Computed values

compound; case; functional; remark; result
OH/H-terminated Ge(100)-(2×1), one of each per dimer, with all OH groups on the same side of the dimer row; reaction O-H* + HfCl4 → O-HfCl3* + HCl (first ligand exchange), surface cell area 1.28 nm²; rev-vdW-DF2//r²SCAN+rVV10; r2SCAN+rVV10 missed its lab check on barriers; "activation energy from the adsorbed state 0.81 eV; relative energy of the transition state (zero = separated reactants) -0.61 eV; backward barrier from the adsorbed products 0.08 eV; effective energy barrier including the desorption step (largest climb from any state to any later state) 0.83 eV"
gaseous ReO3; name: rhenium trioxide; B2GP-PLYP-D3(BJ)//ωB97X-D3(BJ); -; vertical ionisation energy (VIE) 10.87 eV
amorphous phase of InGaZnO4 (270 K/ps quench); 96 O atoms, no defects, quench #7; r2SCAN; "not checked against measurements; a learned potential made the glass"; "initial-state contribution to the oxygen 1s binding-energy shift, averaged over the 3 sites bonded to 1 indium and 2 gallium atoms and referenced to the average of all oxygen sites 0.16 eV; site-averaged initial-state O 1s core-electron binding energy (CEBE) shift in the 1 In + 2 Ga + 1 Zn coordination environment (6 sites, zero at the mean of all O) 0.37 eV; site-averaged initial-state O 1s core-electron binding energy (CEBE) shift in the 1 In + 1 Ga + 1 Zn coordination environment (13 sites, zero at the mean of all O) -0.21 eV; site-averaged initial-state O 1s core-electron binding energy (CEBE) shift in the 1 In + 1 Ga + 2 Zn coordination environment (8 sites, zero at the mean of all O) 0.04 eV; initial-state contribution to the oxygen 1s binding-energy shift, averaged over the 5 sites bonded to 1 indium and 3 zinc atoms and referenced to the average of all oxygen sites -0.06 eV"
Al2O3/SiO2/Si(001); model's 41 O atoms bonded to three Al in the amorphous Al2O3 in a stack; PBEsol on HSE06 geometries; "atoms' shifts narrowly missed their lab check; one small model of the interface; includes this model's interface dipole"; "average initial-state O 1s core-level shift relative to the mean binding energy inside the amorphous SiO2 on the top surface of the channel -0.22 eV; min. initial-state O 1s CLS w.r.t. the average BE within a-SiO2 on the upper channel face -1.08 eV; maximum O 1s BE shift without core-hole relaxation, w.r.t. the mean inside the a-SiO2 on the channel's top side 0.68 eV"
gas-phase reaction dmbd → CH3C(CH2)C(CH2)CH2 + H; dmbd: 2,3-dimethylbutadiene; rev-vdW-DF2//PBE0-D3(BJ); not checked against measurements; enthalpy change for the reaction at 298 K 373.2 kJ mol⁻¹
N on O's site in amorphous In-Ga-Zn oxide (In:Ga:Zn = 5:1:3); at an O site originally bonded to Ga at 1.88 Å, In at 2.16 Å, In at 2.18 Å, In at 2.23 Å, Fermi level at the conduction band minimum, against ½N2 and ½O2; DD-PBE0; "a learned potential made the glass; not checked against measurements, and a related check on crystals missed; one site in one model"; "defect formation energy, q = +1 5.86 eV; defect formation energy, q = -1 4.34 eV"
BF3/H:4H-SiC(0001), with each top-layer Si bonded to a single H; undissociated, 1.02 molecules/nm²; HSE06-D3//r²SCAN+rVV10; not checked against measurements; adsorption energy E_ads (negative = exothermic) -0.18 eV
polar orthorhombic (Pca21) Hf0.5Zr0.5O2 with Ce on 18.8% of the cation sites; cell relaxed to zero stress, single Hf13Zr13Ce6O64 SQS, all units switched together through Pbcm, oxygen penetrating the cation planes; r2SCAN; "the same calculation in r2SCAN+rVV10 missed its lab check; real films switch at far lower fields"; "intrinsic coercive field from the maximum slope of the switching path, forward 14.0 MV/cm; intrinsic coercive field from max. dE/dP along the path, backward switching 13.8 MV/cm"